| Compound | Space group | Theory | Bader partial charge averaged over Tm sites [e] | Bader partial charge averaged over Ru sites [e] | Bader partial charge averaged over B sites [e] |
|---|---|---|---|---|---|
| Tm<sub>2</sub>RuB<sub>6</sub> | Pbam, No. 55 | r2SCAN | 1.69 | -0.03 | -0.56 |